Calculated properties

Within GFN1-xTB (tight binding), kochkarite (PbBi4Te7) (P-3m1) (+2.4% uniaxial strain along [11-20], other dimensions held) is found to have a strain energy Es of 5.081 meV atom⁻¹ and a longitudinal stress in uniaxial tension (+) or compression (−) of 2.035 GPa.